With DFT-r2SCAN, we obtain for orthorhombic HfZrZn intermetallic (space group Fmmm) an electric field gradient Vzz at Hf of 12.5 ×10²¹ V/m², an electric field gradient asymmetry η at the hafnium nucleus of 0.57, an unsigned quadrupole coupling constant (QCC) of Hf of 1016 MHz, a position of the highest-frequency peak in the hafnium NQR spectrum of 210 MHz, an electric field gradient Vzz at Zr of -6.99 ×10²¹ V/m² and an electric field gradient asymmetry η at the zirconium nucleus of 1.
Calculations on hexagonal barium strontium gallium germanide (BaSrGa2Ge2) (space group P6_3/mmc) with DFT-r2SCAN yield an electric field gradient Vzz at Ba of 0.98 ×10²¹ V/m², an electric field gradient asymmetry η at the barium nucleus of 0.00, an unsigned quadrupole coupling constant (QCC) of Ba of 5.59 MHz, a position of the highest-frequency peak in the barium NQR spectrum of 2.80 MHz, an electric field gradient Vzz at Sr of 1.27 ×10²¹ V/m² and an electric field gradient asymmetry η at the strontium nucleus of 0.00.
Calculations on orthorhombic GdCmZr2O7 (space group Imma) with DFT-r2SCAN yield an electric field gradient Vzz at Gd of -22.4 ×10²¹ V/m², an electric field gradient asymmetry η at the gadolinium nucleus of 0.05, an unsigned quadrupole coupling constant (QCC) of Gd of 687 MHz and a position of the highest-frequency peak in the gadolinium NQR spectrum of 344 MHz.
Calculations on triclinic potassium silver molybdenum chloride (KAg2MoCl8) (space group P-1) with r2SCAN+U+rVV10 yield an electric field gradient Vzz at Mo of -10.2 ×10²¹ V/m², an electric field gradient asymmetry η at the molybdenum nucleus of 0.42, an unsigned quadrupole coupling constant (QCC) of Mo of 5.42 MHz and a position of the highest-frequency peak in the molybdenum NQR spectrum of 1.58 MHz.
Calculations on tetragonal vanadium silicide (V3Si) (space group I-42m) with DFT-r2SCAN yield an electric field gradient Vzz at Si of 2.89 ×10²¹ V/m² and an electric field gradient asymmetry η at the silicon nucleus of 0.30.
With DFT-r2SCAN, we obtain for orthorhombic MgAuGa intermetallic (space group Pnma) an electric field gradient Vzz at Mg of 0.88 ×10²¹ V/m², an electric field gradient asymmetry η at the magnesium nucleus of 0.23, an unsigned quadrupole coupling constant (QCC) of Mg of 4.21 MHz, a position of the highest-frequency peak in the magnesium NQR spectrum of 1.25 MHz, an electric field gradient Vzz at Ga of -4.36 ×10²¹ V/m² and an electric field gradient asymmetry η at the gallium nucleus of 0.67.
Calculations on Tl2VHCl6 (space group P21/c) with r2SCAN+U+rVV10 yield an electric field gradient Vzz at H of 0.52 ×10²¹ V/m², an electric field gradient asymmetry η at the hydrogen nucleus of 0.06, an unsigned quadrupole coupling constant (QCC) of H of 0.036 MHz and a position of the highest-frequency peak in the hydrogen NQR spectrum of 0.028 MHz.
Calculations on MgCdO2 (space group I-42d) with DFT-r2SCAN yield an electric field gradient Vzz at O of -3.77 ×10²¹ V/m², an electric field gradient asymmetry η at the oxygen nucleus of 0.38, an unsigned quadrupole coupling constant (QCC) of O of 2.33 MHz and a position of the highest-frequency peak in the oxygen NQR spectrum of 0.682 MHz.
Calculations on orthorhombic ThBrF3 (space group Pnma) with DFT-r2SCAN yield an electric field gradient Vzz at Th of 16.1 ×10²¹ V/m², an electric field gradient asymmetry η at the thorium nucleus of 0.99, an unsigned quadrupole coupling constant (QCC) of Th of 1213 MHz, a position of the highest-frequency peak in the thorium NQR spectrum of 321 MHz, an electric field gradient Vzz at Br of -14.3 ×10²¹ V/m² and an electric field gradient asymmetry η at the bromine nucleus of 0.24.
With r2SCAN+rVV10, we obtain for monoclinic C7H7IO2 (space group P2_1) an electric field gradient Vzz at I of 108 ×10²¹ V/m², an electric field gradient asymmetry η at the iodine nucleus of 0.17, an unsigned quadrupole coupling constant (QCC) of I of 1793 MHz and a position of the highest-frequency peak in the iodine NQR spectrum of 535 MHz.
Calculations on rhombohedral cesium rhodium sulfide (CsRhS2) (space group R-3m) with DFT-r2SCAN yield an electric field gradient Vzz at S of -5.62 ×10²¹ V/m², an electric field gradient asymmetry η at the sulfur nucleus of 0.00, an unsigned quadrupole coupling constant (QCC) of S of 9.42 MHz and a position of the highest-frequency peak in the sulfur NQR spectrum of 4.71 MHz.
With DFT-r2SCAN, we obtain for monoclinic SrCaPd intermetallic (space group P2_1/c) an electric field gradient Vzz at Sr of -6.00 ×10²¹ V/m², an electric field gradient asymmetry η at the strontium nucleus of 0.47, an unsigned quadrupole coupling constant (QCC) of Sr of 44.2 MHz, a position of the highest-frequency peak in the strontium NQR spectrum of 7.24 MHz, an electric field gradient Vzz at Ca of 2.54 ×10²¹ V/m² and an electric field gradient asymmetry η at the calcium nucleus of 0.42.
With r2SCAN+rVV10, we obtain for orthorhombic NbNi2TeSe (space group Pnma) an electric field gradient Vzz at Se of 13.5 ×10²¹ V/m² and an electric field gradient asymmetry η at the selenium nucleus of 0.02.
With r2SCAN+rVV10, we obtain for tetragonal Sr4AlBi4 intermetallic (space group P4_2/nmc) an electric field gradient Vzz at Sr of -1.58 ×10²¹ V/m², an electric field gradient asymmetry η at the strontium nucleus of 0.57, an unsigned quadrupole coupling constant (QCC) of Sr of 11.6 MHz, a position of the highest-frequency peak in the strontium NQR spectrum of 1.89 MHz, an electric field gradient Vzz at Al of 0.25 ×10²¹ V/m² and an electric field gradient asymmetry η at the aluminum nucleus of 0.00.
With DFT-r2SCAN, we obtain for Ca2MnZn3Ge4 (space group P-4m2) an electric field gradient Vzz at Ca of 0.78 ×10²¹ V/m², an electric field gradient asymmetry η at the calcium nucleus of 0.81, an unsigned quadrupole coupling constant (QCC) of Ca of 0.766 MHz, a position of the highest-frequency peak in the calcium NQR spectrum of 0.153 MHz, an electric field gradient Vzz at Mn of -2.44 ×10²¹ V/m² and an electric field gradient asymmetry η at the manganese nucleus of 0.00.
Calculations on monoclinic thallium vanadium fluoride (Tl4VF7) (space group C2/m) with r2SCAN+U yield an electric field gradient Vzz at V of -7.69 ×10²¹ V/m², an electric field gradient asymmetry η at the vanadium nucleus of 0.37, an unsigned quadrupole coupling constant (QCC) of V of 9.67 MHz and a position of the highest-frequency peak in the vanadium NQR spectrum of 2.04 MHz.
Calculations on monoclinic rubidium potassium sodium bromide (Rb3K2NaBr6) (space group C2/m) with r2SCAN+rVV10 yield an electric field gradient Vzz at K of 0.67 ×10²¹ V/m², an electric field gradient asymmetry η at the potassium nucleus of 0.05, an unsigned quadrupole coupling constant (QCC) of K of 0.971 MHz, a position of the highest-frequency peak in the potassium NQR spectrum of 0.486 MHz, an electric field gradient Vzz at Na of 0.061 ×10²¹ V/m² and an electric field gradient asymmetry η at the sodium nucleus of 0.55.
Calculations on TiMnSb (space group Pnma) with DFT-r2SCAN yield an electric field gradient Vzz at Ti of -2.36 ×10²¹ V/m², an electric field gradient asymmetry η at the titanium nucleus of 0.09, an unsigned quadrupole coupling constant (QCC) of Ti of 14.1 MHz, a position of the highest-frequency peak in the titanium NQR spectrum of 3.02 MHz, an electric field gradient Vzz at Mn of 1.94 ×10²¹ V/m² and an electric field gradient asymmetry η at the manganese nucleus of 0.67.
Calculations on rhombohedral TlInBrCl (space group R3m) with r2SCAN+rVV10 yield an electric field gradient Vzz at Br of 2.23 ×10²¹ V/m², an electric field gradient asymmetry η at the bromine nucleus of 0.00, an unsigned quadrupole coupling constant (QCC) of Br of 16.6 MHz, a position of the highest-frequency peak in the bromine NQR spectrum of 8.32 MHz, an electric field gradient Vzz at Cl of 0.66 ×10²¹ V/m² and an electric field gradient asymmetry η at the chlorine nucleus of 0.00.
With r2SCAN+rVV10, we obtain for monoclinic Ag2CdSnSe3S (space group Cm) an electric field gradient Vzz at Ag of -4.45 ×10²¹ V/m², an electric field gradient asymmetry η at the silver nucleus of 0.38, an electric field gradient Vzz at Cd of 3.53 ×10²¹ V/m², an electric field gradient asymmetry η at the cadmium nucleus of 0.38, an electric field gradient Vzz at Sn of -0.66 ×10²¹ V/m² and an electric field gradient asymmetry η at the tin nucleus of 0.68.
Calculations on hexagonal lanthanum cobalt boride (LaCo4B) (space group P6/mmm) with DFT-r2SCAN yield an electric field gradient Vzz at B of -0.31 ×10²¹ V/m², an electric field gradient asymmetry η at the boron nucleus of 0.70, an unsigned quadrupole coupling constant (QCC) of B of 0.306 MHz and a position of the highest-frequency peak in the boron NQR spectrum of 0.165 MHz.
Calculations on Ba3Pd7Sn2 (space group R-3m) with DFT-r2SCAN yield an electric field gradient Vzz at Sn of -12.1 ×10²¹ V/m² and an electric field gradient asymmetry η at the tin nucleus of 0.00.
Calculations on orthorhombic VCr3Mn4 intermetallic (space group Pmmm) with DFT-r2SCAN yield an electric field gradient Vzz at V of -1.79 ×10²¹ V/m², an electric field gradient asymmetry η at the vanadium nucleus of 0.00, an unsigned quadrupole coupling constant (QCC) of V of 2.25 MHz and a position of the highest-frequency peak in the vanadium NQR spectrum of 0.482 MHz.
With DFT-r2SCAN, we obtain for orthorhombic Ca2Pd intermetallic (space group Pnma) an electric field gradient Vzz at Pd of -3.61 ×10²¹ V/m², an electric field gradient asymmetry η at the palladium nucleus of 0.27, an unsigned quadrupole coupling constant (QCC) of Pd of 57.6 MHz and a position of the highest-frequency peak in the palladium NQR spectrum of 17.0 MHz.